Calculated properties

Q: What does RPBE on rescaled r2SCAN geometries give for C trapped at a vacancy of N in Ti2N (space group P42/mnm) (C next to 6 Ti, including the vacancy's formation, C taken from diamond, removed N referred to the pure element) (remark: not checked against measurements)?
A: The solution energy (without zero-point energy) is 1.38 eV.

Task: estimate the PBEsol on r2SCAN geometries result for an In atom dissolved interstitially in amorphous Ta2O5 (charge q = +3, EF − E_VBM = Eg/2, mean of the per-cell minimum-energy sites) (remark: not checked against measurements; a learned potential made the glass).
Answer: solution energy (against bulk In) -1.12 eV and solution energy (against a free In atom) -3.85 eV

Q: What does RPBE on r2SCAN geometries give for a Na substitutional on Al in copper dialuminide (space group I4/mcm, no. 140) (chemical potentials bounded by the elemental phases or spontaneous vacancy formation, competing compounds not considered) (remark: not checked against measurements)?
A: The solution energy (Cu-rich, Na from bulk Na) is 0.86 eV and the solution energy (Al-rich, Na from bulk Na) is 1.09 eV.

Task: estimate the RPBE on rescaled r2SCAN geometries result for O trapped at a vacancy of Ru in Ru2Al3 (space group I4/mmm) (O next to 5 Al, including the vacancy's formation, O taken from O2 gas, removed Ru referred to the pure element) (remark: not checked against measurements).
Answer: solution energy (without zero-point energy) -0.88 eV and solution energy (with zero-point energy from r2SCAN) -0.86 eV

Q: What does DFT (r2SCAN) give for an Ni atom dissolved interstitially in amorphous Al2O3 (charge q = +2, EF − E_VBM = Eg/2, mean of the per-cell minimum-energy sites) (remark: not checked against measurements; a learned potential made the glass; the glass settled further in some cells)?
A: The solution energy (against bulk Ni) is 1.75 eV and the solution energy (against a free Ni atom) is -2.84 eV.

Task: estimate the rev-vdW-DF2 on r2SCAN+rVV10 geometries result for one triplet O2 molecule in amorphous-phase SiO2 (most favorable site in one cell, center to nearest glass atom 2.94 Å before insertion, shortest contact after insertion 2.97 Å for O–O) (remark: not checked against measurements; a learned potential made the glass; the search can miss sites where the gas takes an electron or reacts).
Answer: solution energy (from the free gas, negative if bound) -0.21 eV

Task: estimate the r2SCAN+rVV10 on rescaled r2SCAN geometries result for an interstitial N atom in vanadium (space group Im-3m, no. 229) (ground-state site, N–V coordination number 6, nitrogen uptake from NH3 with H2 evolution) (remark: the same calculation in r2SCAN missed its lab check on heats of solution; run without spin, though r2SCAN would give the crystal moments).
Answer: solution energy (without zero-point energy) -2.41 eV and solution energy (with zero-point energy from r2SCAN) -2.82 eV

Q: What does optB86b-vdW on r2SCAN geometries give for a Mo substitutional on Zr in zirconium nitride (space group Fm-3m, no. 225) (chemical potentials bounded by the elemental phases or spontaneous vacancy formation, competing compounds not considered) (remark: not checked against measurements)?
A: The solution energy (Zr-rich, Mo from bulk Mo) is 2.76 eV and the solution energy (N-rich, Mo from bulk Mo) is -0.05 eV.

Q: What does optB86b-vdW on r2SCAN geometries give for Co on Ni's site in NiAl (space group Pm-3m) (rich limits set by the pure elements or spontaneous vacancies, ignoring other compounds) (remark: not checked against measurements)?
A: The solution energy (Ni-rich, Co from bulk Co) is 0.21 eV and the solution energy (Al-rich, Co from bulk Co) is -0.86 eV.

Task: estimate the RPBE on rescaled r2SCAN geometries result for O trapped at a vacancy of Ti in TiN (space group Fm-3m) (O next to 3 Ti and 4 N, including the vacancy's formation, O taken from O2 gas, removed Ti referred to the pure element) (remark: not checked against measurements).
Answer: solution energy (without zero-point energy) 4.39 eV and solution energy (with zero-point energy from r2SCAN) 4.45 eV

Task: estimate the PBEsol on rescaled r2SCAN geometries result for O trapped at a vacancy of Al in Ti2AlC (space group P63/mmc) (O next to 3 Ti, including the vacancy's formation, O taken from H2O with release of H2, removed Al referred to the pure element) (remark: not checked against measurements).
Answer: solution energy (without zero-point energy) 1.26 eV and solution energy (with zero-point energy from r2SCAN) 1.04 eV

Task: estimate the PBEsol on rescaled r2SCAN geometries result for an interstitial Cl atom in iridium (space group Fm-3m, no. 225) (ground-state site, Cl–Ir coordination number 4, chlorine uptake from HCl with H2 evolution) (remark: not checked against measurements; the small cell strains the interstitial, raising its energy).
Answer: solution energy (without zero-point energy) 9.19 eV and solution energy (with zero-point energy from r2SCAN) 9.24 eV

Q: What does r2SCAN+rVV10 on rescaled r2SCAN geometries give for Cl at a vacancy trap on the Al sublattice of scandium trialuminide (space group Pm-3m, no. 221) (Cl coordination: 8 Al + 4 Sc, incl. E_f of the Al vacancy, μ_Cl from Cl2(g), μ_Al from elemental Al) (remark: not checked against measurements)?
A: The solution energy (without zero-point energy) is 1.31 eV and the solution energy (with zero-point energy from r2SCAN) is 1.31 eV.

Q: What does HSE06 on r2SCAN geometries give for an extra Ru atom in amorphous Ta3N5 (charge 0, mean over cells' lowest sites) (remark: not checked against measurements; a learned potential made the glass; charge or spin leaves the guest in some cells; the glass settled further in some cells)?
A: The solution energy (against a free Ru atom) is -5.02 eV.

Q: What does PBEsol on r2SCAN geometries give for an additional Al atom in BPSG containing three B and two P atoms for every 14 Si atoms (charge q = +1, EF − E_VBM = Eg/2, mean of the per-cell minimum-energy sites) (remark: not checked against measurements; the glass is a bond-switching model)?
A: The solution energy (against bulk Al) is -1.55 eV and the solution energy (against a free Al atom) is -5.36 eV.

Q: What does r2SCAN on r2SCAN+rVV10 geometries give for one Kr atom in a-C:H with 36 at.% H (modeled as C96H54) (most favorable site in one cell, center to nearest glass atom 2.38 Å before insertion, shortest contact after insertion 2.60 Å for Kr–H) (remark: not checked against measurements; the glass is a bond-switching model)?
A: The solution energy (from the free gas, negative if bound) is 0.43 eV.

Q: What does DFT (r2SCAN) give for a Zn substitutional on N in tungsten mononitride (space group Pm-3m, no. 221) (chemical potentials bounded by the elemental phases or spontaneous vacancy formation, competing compounds not considered) (remark: not checked against measurements)?
A: The solution energy (W-rich, Zn from bulk Zn) is 2.41 eV and the solution energy (N-rich, Zn from bulk Zn) is 3.37 eV.

Q: What does RPBE on r2SCAN geometries give for a Pt substitutional on Ti in pentatitanium trisilicide (space group P6_3/mcm, no. 193) (lowest of the nonequivalent sites, elemental-reference or zero-vacancy-energy bounds for the rich limits, equilibrium with other compounds disregarded) (remark: not checked against measurements; a lower electronic state may exist)?
A: The solution energy (Ti-rich, Pt from bulk Pt) is 0.37 eV and the solution energy (Si-rich, Pt from bulk Pt) is -0.83 eV.

Task: estimate the PBEsol on r2SCAN geometries result for an Y atom dissolved interstitially in amorphous SiO2 (net charge 0, mean of per-cell minimum-energy sites) (remark: not checked against measurements; a learned potential made the glass).
Answer: solution energy (against bulk Y) 0.43 eV and solution energy (against a free Y atom) -4.18 eV

Q: What does DFT (r2SCAN) give for a Cu substitutional on C in tantalum carbide (space group Fm-3m, no. 225) (chemical potentials bounded by the elemental phases or spontaneous vacancy formation, competing compounds not considered) (remark: not checked against measurements)?
A: The solution energy (Ta-rich, Cu from bulk Cu) is 2.76 eV and the solution energy (C-rich, Cu from bulk Cu) is 3.39 eV.

Q: What does r2SCAN+rVV10 on rescaled r2SCAN geometries give for the P–vacancy complex in copper (space group Fm-3m, no. 225) (vacancy creation plus P insertion beside 12 Cu, PH3 dissociating to supply P and give off H2) (remark: not checked against measurements)?
A: The solution energy (without zero-point energy) is -0.11 eV and the solution energy (with zero-point energy from r2SCAN) is -0.32 eV.

Q: What does PBEsol on r2SCAN geometries give for an Sn atom dissolved interstitially in amorphous Ru37Ta37N26 (atom relaxed after insertion at the largest voids, unweighted mean over sites) (remark: not checked against measurements; a learned potential made the glass)?
A: The solution energy (against bulk Sn) is 1.53 eV.

Q: What does DFT (r2SCAN) give for an La atom dissolved interstitially in amorphous Si2N2O (charge q = +2, EF − E_VBM = Eg/2, mean of the per-cell minimum-energy sites) (remark: not checked against measurements; a learned potential made the glass; charge or spin leaves the guest in some cells; the guest binds to a flaw of the glass in some cells; the glass settled further in some cells)?
A: The solution energy (against bulk La) is -0.77 eV and the solution energy (against a free La atom) is -4.69 eV.

Task: estimate the PBEsol on r2SCAN geometries result for a Mo substitutional on W in tungsten carbide (space group P-6m2, no. 187) (remark: not checked against measurements).
Answer: solution energy (against bulk Mo and bulk W) 0.04 eV